Simulation summary

monoclinic Ba3SrGe2Te8 (Pm) was studied in PET-OMat-S (machine-learned potential), where its average volume per atom equals 38.8 Å³/atom.

Within r2SCAN, AlInSSe2 (Cc) is found to have a theoretical density of 4.144 g/cm^3, an average distance from each atom to its closest neighbor of 2.327 Å, an a-axis lattice constant of 6.916 Å, a unit-cell edge length b of 11.85 Å, a unit-cell parameter c of 6.902 Å and a cell angle beta (conventional cell) of 110.0 deg.

tetragonal Mg2AgGaTe4 (I-42m) (+4.5% [001] uniaxial strain, lateral dimensions fixed) was studied in AM05, where its strain energy equals 11.47 meV per atom and its axial stress under uniaxial loading (tensile positive) equals 2.244 GPa.

Within PBEsol, Ge2ClF5 (I4mm) is found to have a heat of formation of -2.00 eV/atom.

Within rev-vdW-DF2, HfZr3Se6Te2 (P3m1) is found to have a N(E) within ~0.4 eV of EF of 0.240 states/eV per atom.

orthorhombic CsCuSe (Cmcm) (uniaxial strain ε = -2.4% along [100]) was studied in PBEsol, where its average volume per atom equals 34.8 Å³/atom.

Within r2SCAN, BaSrGa2Sn2 (P4mm) is found to have a calculated VBM–CBM gap of 0.00 eV.

tetragonal NbMo4Pt2Al (P-4m2) was studied in HSE06, where its average volume per atom equals 15.5 Å³/atom.

orthorhombic ScGaAl2N4 (Cmmm) (+2.4% [100] uniaxial strain, lateral dimensions fixed) was studied in PBE0, where its calculated VBM–CBM gap equals 4.03 eV.

Within vdW-DF2, Ba2NF (R-3m) is found to have an average volume per atom of 24.5 Å³/atom.

LaCu2Ag3 (P6/mmm) (on the lattice of LaPt2Ag3) was studied in r2SCAN, where its calculated VBM–CBM gap equals 0.00 eV.

orthorhombic Ca2MgNi2 (Immm) was studied in PBEsol, where its heat of formation equals -0.12 eV/atom.

orthorhombic Sc2In3AlN6 (Cmmm) was studied in PBEsol, where its heat of formation equals -0.71 eV/atom.

trigonal In3Al2GaSb6 (P31m) was studied in PBEsol, where its average volume per atom equals 31.7 Å³/atom.

FeSi-type RuSi (P2_13) was studied in PBEsol+DMFT, where its maximum long-time d-shell magnetic moment in the paramagnetic phase equals 0.070 μ_B and its highest instantaneous on-site magnetic moment of the d electrons equals 1.424 μ_B.

Within r2SCAN, cubic HfPdCuIn (F-43m) (under biaxial strain of +1.5% in the (110) plane) is found to have an average volume per atom of 17.1 Å³/atom.